First-principles data

(110) tetragonal Co2CuAl2 surface (space group I4/mmm), 4.0 Å thick layer
functional: PBEsol
average nearest-neighbor distance: 2.375 Å
vertical distance between the film's topmost and bottommost nuclei: 2.244 Å
separation of the closest pair of atoms: 2.231 Å

AgIn5, (010) surface slab, thickness ≈ 13 Å, Ga substituted for the outermost In
functional: PBEsol
average nearest-neighbor distance: 3.037 Å
thickness between the outermost atoms: 11.03 Å
nearest-neighbour separation between a substitutional atom and the host film: 2.946 Å

Hf2TlC (space group P63/mmc), (10-10) surface, 8.6 Å film
functional: r²SCAN
average nearest-neighbor distance: 2.440 Å
vertical distance between the film's topmost and bottommost nuclei: 8.189 Å
separation of the closest pair of atoms: 2.176 Å

(100) tetragonal SrRhSn surface (space group P4/nmm), 11.2 Å thick layer
functional: r²SCAN
average nearest-neighbor distance: 2.766 Å
vertical distance between the film's topmost and bottommost nuclei: 9.713 Å
separation of the closest pair of atoms: 2.569 Å

(001) monoclinic Sr2PtI surface (space group P21/m), 9.0 Å thick layer
functional: r²SCAN
average nearest-neighbor distance: 3.142 Å
vertical distance between the film's topmost and bottommost nuclei: 7.761 Å
separation of the closest pair of atoms: 2.943 Å

(110) wurtzite-stannite Ag2ZnGeS4 surface, 10.2 Å thick layer
functional: HSE06
average nearest-neighbor distance: 2.301 Å
vertical distance between the film's topmost and bottommost nuclei: 9.292 Å
separation of the closest pair of atoms: 2.172 Å

(110) monoclinic NiSn6Bi surface (space group C2/m), 3.4 Å thick layer
functional: r²SCAN
average nearest-neighbor distance: 2.706 Å
vertical distance between the film's topmost and bottommost nuclei: 1.082 Å
separation of the closest pair of atoms: 2.497 Å

Pt2ZnGe2, (11-20) film, about 9 Å thick (on the ordered crystal's own axes), with Ag for the outermost Pt
functional: PBEsol
average nearest-neighbor distance: 2.528 Å
thickness between the outermost atoms: 6.806 Å
nearest-neighbour separation between a substitutional atom and the host film: 2.594 Å